EuB₂ [I4/mmm, tetragonal] by HSE06 (remark: not the ground state) => formation enthalpy 0.98 eV per atom
Ru₂Nb₃HfN₆ [P3m1, trigonal] by r²SCAN => formation enthalpy -0.57 eV per atom
Pt₇Hf [Fm3̄m, cubic] by MACE-MPA-0 (machine-learned potential) => formation enthalpy -0.54 eV per atom
Mg₅Se₂STe₂ [Cm, monoclinic] by PBEsol+D3(BJ) => formation enthalpy -1.07 eV per atom
Ag4Cu2Ga [I4/mmm] by r²SCAN => formation enthalpy 0.12 eV per atom
OsKCsO₄ [I4̄, tetragonal] by PBEsol => formation enthalpy -1.40 eV per atom
SrLiNaSiO₄ [I4̄, tetragonal] by PBEsol => formation enthalpy -2.63 eV per atom
Cd₂RuSc₂ [I4/mmm, tetragonal] by PBEsol => formation enthalpy -0.42 eV per atom
TaHf₃C [Pm3̄m, cubic] by PBEsol => formation enthalpy -0.22 eV per atom
Y₃PTe₂ [P3̄m1, trigonal] by PBEsol => formation enthalpy -1.54 eV per atom
ordered Ba₂Sb₀.₅As₀.₅ [Cmcm, orthorhombic] by GAM => formation enthalpy -0.51 eV per atom
ZnPt₄La [Cmmm, orthorhombic] by LDA => formation enthalpy -0.81 eV per atom
ZnTi₃B₄ [Pmmm, orthorhombic] by r²SCAN+rVV10 (remark: doubtful: it includes the strain energy of another functional's geometry) => formation enthalpy -0.91 eV per atom
AuHfTi [P4/nmm, tetragonal] by LDA => formation enthalpy -0.29 eV per atom
Al₄Cu₃Pt [P4/mmm, tetragonal] by PBEsol => formation enthalpy -0.38 eV per atom
HgLiCl₃ [C2/m, monoclinic] by optB88-vdW => formation enthalpy -1.39 eV per atom
Sc₃MgN [Pm3̄m, cubic] by PBEsol => formation enthalpy -0.87 eV per atom
CdZnCa₈Ba₂ [I4/mmm, tetragonal] by r²SCAN => formation enthalpy -0.07 eV per atom
MgCa₃ [Pm3̄m, cubic] by vdW-DF3-opt1 => formation enthalpy -0.02 eV per atom
Y2Au2Al [Cmmm] by r²SCAN => formation enthalpy -0.81 eV per atom
Al₂CuSc₃ [P4/mmm, tetragonal] by LDA => formation enthalpy -0.42 eV per atom
SnHgAg₂Te₄ [I4̄2m, tetragonal] by PBEsol => formation enthalpy -0.10 eV per atom
RhTa [P4/nmm, tetragonal] by r²SCAN => formation enthalpy -0.44 eV per atom
PdTiTe₄ [P3̄m1, trigonal] by PET-OMat-S (machine-learned potential) => formation enthalpy -0.49 eV per atom